Calculated properties

When MgBeTe2 [I-42d] (temperature: 300) is calculated with Boltzmann equation in r2SCAN+rVV10, the average κ_lat (r2SCAN+vdW, 300 K) is 15.3 W/m-K, the r2SCAN BTE phonon thermal conductivity κph in the direction of poorest heat conduction at 300 K is 14.08 W/m-K, the max-to-min anisotropy ratio of the phonon thermal conductivity at 300 K from r²SCAN BTE calculations is 1.13, the mean relative phonon linewidth at 300 K (BTE, r2SCAN) is 0.48 % and the relative coherence contribution to the lattice thermal conductivity at 300 K (BTE, r2SCAN) is 0.74 %.
When Zn3GeAs2Se2 [P-4m2, No. 115] (temperature: 300) is calculated with Boltzmann equation in r2SCAN+rVV10, the average κ_lat (r2SCAN+vdW, 300 K) is 15.3 W/m-K, the r2SCAN BTE phonon thermal conductivity κph in the direction of poorest heat conduction at 300 K is 11.94 W/m-K, the max-to-min anisotropy ratio of the phonon thermal conductivity at 300 K from r²SCAN BTE calculations is 1.42, the mean relative phonon linewidth at 300 K (BTE, r2SCAN) is 0.93 % and the relative coherence contribution to the lattice thermal conductivity at 300 K (BTE, r2SCAN) is 0.80 %.
When Pr2O2Te [I4/mmm] (temperature: 300) is calculated with Boltzmann equation in r2SCAN+rVV10, the average κ_lat (r2SCAN+vdW, 300 K) is 9.1 W/m-K, the r2SCAN BTE phonon thermal conductivity κph in the direction of poorest heat conduction at 300 K is 4.38 W/m-K, the max-to-min anisotropy ratio of the phonon thermal conductivity at 300 K from r²SCAN BTE calculations is 2.60, the mean relative phonon linewidth at 300 K (BTE, r2SCAN) is 1.10 % and the relative coherence contribution to the lattice thermal conductivity at 300 K (BTE, r2SCAN) is 1.00 %.
We ran Boltzmann equation in r2SCAN+rVV10 on Pt2SiS6 [P-31m, No. 162] (temperature: 300) and found that its average κ_lat (r2SCAN+vdW, 300 K) is 40.4 W/m-K, its r2SCAN BTE phonon thermal conductivity κph in the direction of poorest heat conduction at 300 K is 3.11 W/m-K, its max-to-min anisotropy ratio of the phonon thermal conductivity at 300 K from r²SCAN BTE calculations is 18.96, its mean relative phonon linewidth at 300 K (BTE, r2SCAN) is 0.35 % and its relative coherence contribution to the lattice thermal conductivity at 300 K (BTE, r2SCAN) is 0.21 %.
When Zn3GeP2Se2 [P-4m2, No. 115] (temperature: 300) is calculated with Boltzmann equation in r2SCAN+rVV10, the average κ_lat (r2SCAN+vdW, 300 K) is 17.1 W/m-K, the r2SCAN BTE phonon thermal conductivity κph in the direction of poorest heat conduction at 300 K is 12.84 W/m-K, the max-to-min anisotropy ratio of the phonon thermal conductivity at 300 K from r²SCAN BTE calculations is 1.49, the mean relative phonon linewidth at 300 K (BTE, r2SCAN) is 0.78 % and the relative coherence contribution to the lattice thermal conductivity at 300 K (BTE, r2SCAN) is 0.65 %.
We ran Boltzmann equation in r2SCAN+rVV10 on BiAsSe3 [Pnma, No. 62] (temperature: 300) and found that its average κ_lat (r2SCAN+vdW, 300 K) is 1.05 W/m-K, its mean relative phonon linewidth at 300 K (BTE, r2SCAN) is 4.87 % and its relative coherence contribution to the lattice thermal conductivity at 300 K (BTE, r2SCAN) is 18.96 %.
We ran Boltzmann equation in r2SCAN+rVV10 on zinc tin nitride [P-4m2, No. 115] (temperature: 300) and found that its average κ_lat (r2SCAN+vdW, 300 K) is 66.2 W/m-K, its r2SCAN BTE phonon thermal conductivity κph in the direction of poorest heat conduction at 300 K is 57.49 W/m-K, its max-to-min anisotropy ratio of the phonon thermal conductivity at 300 K from r²SCAN BTE calculations is 1.23, its mean relative phonon linewidth at 300 K (BTE, r2SCAN) is 0.34 % and its relative coherence contribution to the lattice thermal conductivity at 300 K (BTE, r2SCAN) is 0.12 %.
We ran Boltzmann equation in r2SCAN+rVV10 on 2H-tungsten sulfide selenide [P63mc, No. 186] (temperature: 300) and found that its average κ_lat (r2SCAN+vdW, 300 K) is 59.6 W/m-K, its r2SCAN BTE phonon thermal conductivity κph in the direction of poorest heat conduction at 300 K is 3.24 W/m-K, its max-to-min anisotropy ratio of the phonon thermal conductivity at 300 K from r²SCAN BTE calculations is 27.09, its mean relative phonon linewidth at 300 K (BTE, r2SCAN) is 0.17 % and its relative coherence contribution to the lattice thermal conductivity at 300 K (BTE, r2SCAN) is 0.02 %.
When the potassium thallium gallium telluride KTlGa2Te3 [P2/m, No. 10] (temperature: 300) is calculated with Boltzmann equation in r2SCAN+rVV10, the average κ_lat (r2SCAN+vdW, 300 K) is 0.35 W/m-K, the r2SCAN BTE phonon thermal conductivity κph in the direction of poorest heat conduction at 300 K is 0.31 W/m-K, the max-to-min anisotropy ratio of the phonon thermal conductivity at 300 K from r²SCAN BTE calculations is 1.40, the mean relative phonon linewidth at 300 K (BTE, r2SCAN) is 5.04 % and the relative coherence contribution to the lattice thermal conductivity at 300 K (BTE, r2SCAN) is 40.51 %.
We ran Boltzmann equation in r2SCAN+rVV10 on LiGaGe2P4 [I-42m] (temperature: 300) and found that its average κ_lat (r2SCAN+vdW, 300 K) is 31.0 W/m-K, its r2SCAN BTE phonon thermal conductivity κph in the direction of poorest heat conduction at 300 K is 28.29 W/m-K, its max-to-min anisotropy ratio of the phonon thermal conductivity at 300 K from r²SCAN BTE calculations is 1.14, its mean relative phonon linewidth at 300 K (BTE, r2SCAN) is 0.54 % and its relative coherence contribution to the lattice thermal conductivity at 300 K (BTE, r2SCAN) is 0.29 %.
When ordered In0.2Al0.8As [I-4m2, No. 119] (temperature: 300) is calculated with Boltzmann equation in r2SCAN+rVV10, the average κ_lat (r2SCAN+vdW, 300 K) is 26.2 W/m-K, the r2SCAN BTE phonon thermal conductivity κph in the direction of poorest heat conduction at 300 K is 14.22 W/m-K, the max-to-min anisotropy ratio of the phonon thermal conductivity at 300 K from r²SCAN BTE calculations is 2.27, the mean relative phonon linewidth at 300 K (BTE, r2SCAN) is 0.37 % and the relative coherence contribution to the lattice thermal conductivity at 300 K (BTE, r2SCAN) is 0.31 %.
We ran Boltzmann equation in r2SCAN+rVV10 on the cesium titanium niobium oxide CsTiNbO5 [Pnma, No. 62] (temperature: 300) and found that its average κ_lat (r2SCAN+vdW, 300 K) is 2.68 W/m-K, its r2SCAN BTE phonon thermal conductivity κph in the direction of poorest heat conduction at 300 K is 1.10 W/m-K, its max-to-min anisotropy ratio of the phonon thermal conductivity at 300 K from r²SCAN BTE calculations is 4.51, its mean relative phonon linewidth at 300 K (BTE, r2SCAN) is 2.67 % and its relative coherence contribution to the lattice thermal conductivity at 300 K (BTE, r2SCAN) is 14.19 %.